DFT results

crystal  symmetry  case  theory  result
Ca3ZnO  I4/mcm  (100) surface plane  r²SCAN  surface energy 0.8 J/m²
Nb8GaC4  C2/m  -  r²SCAN  plasma energy in r2SCAN 2.80 eV; resistivity at 300 K of a square wire 8 nm wide in r2SCAN 65.3 μΩ cm; phonon-limited resistivity at 77 K by Ziman's formula in r2SCAN 9.32 μΩ cm; Drude lifetime of the electrons at 300 K in r2SCAN 8.1 fs; rise of the phonon-limited resistivity with temperature at 300 K in r2SCAN 0.398 % per K; ratio of the highest to the lowest resistivity by direction 2.18